First-principles data

trigonal InGa2As3 (space group P3m1) was studied in DFT-PBEsol, where its isotropic shear modulus μ (Hill approximation) equals 34.49 GPa, its Young's modulus E in the Hill approximation equals 87.46 GPa, its C11 equals 112.6 GPa, its C12 equals 39.82 GPa, its C13 equals 33.19 GPa and its C33 equals 127.6 GPa.
trigonal Ga5AlN6 (space group P3m1) was studied in DFT-PBEsol, where its isotropic shear modulus μ (Hill approximation) equals 108.8 GPa, its Young's modulus E in the Hill approximation equals 274.3 GPa, its C11 equals 350.1 GPa, its C12 equals 129.7 GPa and its C13 equals 94.73 GPa.
monoclinic IrCo (space group Pm) was studied in PET-OMat-S (machine-learned potential), where its isotropic shear modulus μ (Hill approximation) equals 138.7 GPa, its Young's modulus E in the Hill approximation equals 341.0 GPa, its ν (Hill average) equals 0.229, its vL (polycrystal) equals 4.946 km s⁻¹, its vt (polycrystal) equals 2.931 km s⁻¹ and its Debye temperature (elastic) equals 411.9 K.
In3GaN4 (space group P-43m) was studied in DFT-PBEsol, where its isotropic shear modulus μ (Hill approximation) equals 61.46 GPa, its Young's modulus E in the Hill approximation equals 161.6 GPa, its C11 equals 191.2 GPa, its C12 equals 122.2 GPa, its C44 equals 90.43 GPa and its ν (Hill average) equals 0.315.
Within PBE+D3(BJ), hexagonal MoSSe (space group P-6m2) is found to have an isotropic shear modulus μ (Hill approximation) of 43.67 GPa, a Young's modulus E in the Hill approximation of 105.0 GPa, a C11 of 208.5 GPa, a C12 of 47.22 GPa and a C13 of 11.84 GPa.
Within optB88-vdW, zinc-blende AlP (space group F-43m) is found to have an isotropic shear modulus μ (Hill approximation) of 50.46 GPa, a Young's modulus E in the Hill approximation of 125.7 GPa, a C11 of 128.5 GPa, a C12 of 59.29 GPa and a C44 of 64.97 GPa.
Within PET-OMat-S (machine-learned potential), L12 Fe3Au is found to have an isotropic shear modulus μ (Hill approximation) of 39.01 GPa, a Young's modulus E in the Hill approximation of 106.2 GPa, a C11 of 147.2 GPa, a C12 of 118.1 GPa, a C44 of 73.61 GPa and a ν (Hill average) of 0.361.
L12 NiAu3 (space group Pm-3m) was studied in AM05, where its isotropic shear modulus μ (Hill approximation) equals 33.18 GPa, its Young's modulus E in the Hill approximation equals 93.86 GPa, its C11 equals 207.8 GPa, its C12 equals 170.4 GPa, its C44 equals 48.76 GPa and its ν (Hill average) equals 0.414.
Within MACE-MPA-0 (machine-learned potential), In3Cu5O4 (space group C2/m) is found to have an isotropic shear modulus μ (Hill approximation) of 6.16 GPa and a Young's modulus E in the Hill approximation of 17.85 GPa.
rhombohedral Sc3Al2GaN6 (space group R3) was studied in DFT-PBE, where its isotropic shear modulus μ (Hill approximation) equals 62.94 GPa, its Young's modulus E in the Hill approximation equals 166.0 GPa, its C11 equals 255.2 GPa, its C12 equals 111.7 GPa and its C13 equals 115.2 GPa.
Within DFT-PBEsol, InGaAlSb3 (space group P3m1) (remark: doubtful) is found to have an isotropic shear modulus μ (Hill approximation) of 23.89 GPa, a Young's modulus E in the Hill approximation of 61.58 GPa, a C11 of 82.08 GPa, a C12 of 36.27 GPa, a C13 of 26.40 GPa and a C33 of 95.42 GPa.
Within EAM (force field), trigonal PtNiCu (space group P3m1) is found to have an isotropic shear modulus μ (Hill approximation) of 51.23 GPa, a Young's modulus E in the Hill approximation of 139.3 GPa, a C11 of 259.5 GPa, a C12 of 139.7 GPa, a C13 of 109.5 GPa and a C33 of 251.1 GPa.
tetragonal Pt2NBr (space group P-4m2) was studied in DFT-PBEsol, where its isotropic shear modulus μ (Hill approximation) equals 19.13 GPa, its Young's modulus E in the Hill approximation equals 54.87 GPa, its C11 equals 185.2 GPa, its C12 equals 79.96 GPa, its C13 equals 127.2 GPa and its C33 equals 261.2 GPa.
hexagonal BN (space group P-6m2) was studied in DFT (LDA), where its isotropic shear modulus μ (Hill approximation) equals 105.3 GPa, its Young's modulus E in the Hill approximation equals 257.5 GPa and its ν (Hill average) equals 0.223. Measurements on BN (cubic (c-BN), F-43m) find a shear modulus of 405 GPa. Measurements on BN (cubic, F-43m) find a Poisson's ratio of 0.12 (polycrystal, 298 K). Measurements on BN (phase not stated) find a Young's modulus of 85.5 GPa (ceramic, 298 K, parallel to grain).
α-SnSe (space group Pnma) was studied in DFT (LDA), where its isotropic shear modulus μ (Hill approximation) equals 23.06 GPa, its Young's modulus E in the Hill approximation equals 57.82 GPa and its ν (Hill average) equals 0.254. In the lab, it shows a shear modulus of 16 GPa (α), a Young's modulus of 39 GPa (α) and a Poisson's ratio of 0.22 (α).
Within MACE-MPA-0 (machine-learned potential), tetragonal NaLaHf2O6 (space group P4/mmm) is found to have an isotropic shear modulus μ (Hill approximation) of 79.45 GPa, a Young's modulus E in the Hill approximation of 206.8 GPa, a C11 of 318.4 GPa, a C12 of 79.97 GPa, a C13 of 108.8 GPa and a C33 of 331.4 GPa.
Within PBEsol+D3(BJ), β-HgS (space group F-43m) is found to have an isotropic shear modulus μ (Hill approximation) of 12.85 GPa, a Young's modulus E in the Hill approximation of 36.20 GPa, a C11 of 74.54 GPa, a C12 of 61.86 GPa, a C44 of 20.54 GPa and a ν (Hill average) of 0.409. Measurements on it find a C11 of 81.3 GPa (cubic), a C12 of 62.2 GPa (β, 300 K) and a C44 of 26.4 GPa (β, 300 K).
rhombohedral AuAlSeTe (space group R3m) was studied in SevenNet-0 (machine-learned potential), where its isotropic shear modulus μ (Hill approximation) equals 9.85 GPa, its Young's modulus E in the Hill approximation equals 27.55 GPa, its C11 equals 81.53 GPa, its C12 equals 57.84 GPa, its C13 equals 27.45 GPa and its C33 equals 48.78 GPa.
orthorhombic HfNb3Si8 (space group C222) was studied in PET-MAD-S 1.6 (machine-learned potential), where its isotropic shear modulus μ (Hill approximation) equals 118.7 GPa and its Young's modulus E in the Hill approximation equals 282.8 GPa.
Within MACE-MPA-0 (machine-learned potential), Ni3Pd (space group P-6m2) is found to have an isotropic shear modulus μ (Hill approximation) of 76.62 GPa, a Young's modulus E in the Hill approximation of 203.2 GPa, a C11 of 314.5 GPa, a C12 of 163.2 GPa, a C13 of 118.8 GPa and a C33 of 321.4 GPa.
Within PBE+D3(BJ), AlSb is found to have an isotropic shear modulus μ (Hill approximation) of 30.19 GPa, a Young's modulus E in the Hill approximation of 76.75 GPa, a C11 of 83.17 GPa, a C12 of 42.20 GPa and a C44 of 39.16 GPa. Measurements on AlSb (F-43m) find a shear modulus of 33 GPa (polycrystal, 298 K), a Young's modulus of 83 GPa (polycrystal, 298 K), a C11 of 89.39 GPa (sphalerite, 300 K, ultrasonic wave propagation), a C12 of 43.4 GPa (single crystal, 300 K) and a C44 of 41.55 GPa (sphalerite, 300 K, ultrasonic wave propagation).
Ba3Ti2SnO9 (space group P4/mmm) was studied in rigid-ion Morse (force field), where its isotropic shear modulus μ (Hill approximation) equals 90.74 GPa, its Young's modulus E in the Hill approximation equals 228.8 GPa, its C11 equals 240.1 GPa, its C12 equals 115.4 GPa, its C13 equals 119.2 GPa and its C33 equals 246.0 GPa.
Within PET-OMat-S (machine-learned potential), monoclinic Fe6Co (space group C2/m) is found to have an isotropic shear modulus μ (Hill approximation) of 84.05 GPa and a Young's modulus E in the Hill approximation of 210.8 GPa.
Within MACE-MPA-0 (machine-learned potential), monoclinic Sb4PO4I (space group C2/m) is found to have an isotropic shear modulus μ (Hill approximation) of 14.99 GPa, a Young's modulus E in the Hill approximation of 38.33 GPa, a ν (Hill average) of 0.279, a vL (polycrystal) of 2.924 km s⁻¹, a vt (polycrystal) of 1.620 km s⁻¹ and a Debye temperature (elastic) of 196.0 K.
Within MACE-MPA-0 (machine-learned potential), tetragonal NbVC (space group P4/nmm) is found to have an isotropic shear modulus μ (Hill approximation) of 146.3 GPa, a Young's modulus E in the Hill approximation of 373.1 GPa, a C11 of 472.3 GPa, a C12 of 224.0 GPa, a C13 of 148.0 GPa and a C33 of 502.0 GPa.
trigonal SiGe11 (space group P3m1) was studied in PET-OMAD-S (machine-learned potential), where its isotropic shear modulus μ (Hill approximation) equals 43.17 GPa, its Young's modulus E in the Hill approximation equals 106.8 GPa, its C11 equals 130.2 GPa, its C12 equals 42.16 GPa, its C13 equals 30.97 GPa and its C33 equals 139.1 GPa.
Within PET-OMAD-S (machine-learned potential), tetragonal ordered InP0.5Sb0.5 (space group P-4m2) is found to have an isotropic shear modulus μ (Hill approximation) of 22.97 GPa, a Young's modulus E in the Hill approximation of 59.95 GPa, a C11 of 90.05 GPa, a C12 of 23.18 GPa, a C13 of 40.53 GPa and a C33 of 72.13 GPa.
Within PET-OMat-S+D3(BJ) (machine-learned potential), rhombohedral BaFe2HfO6 (space group R3) is found to have an isotropic shear modulus μ (Hill approximation) of 60.94 GPa, a Young's modulus E in the Hill approximation of 157.8 GPa, a C11 of 255.8 GPa, a C12 of 99.78 GPa, a C13 of 67.26 GPa and a C33 of 193.2 GPa.
Within PET-OMat-S (machine-learned potential), ZrNiSi4 (space group R-3m) is found to have an isotropic shear modulus μ (Hill approximation) of 62.68 GPa, a Young's modulus E in the Hill approximation of 160.4 GPa, a C11 of 192.9 GPa, a C12 of 97.27 GPa, a C13 of 63.54 GPa and a C33 of 259.5 GPa.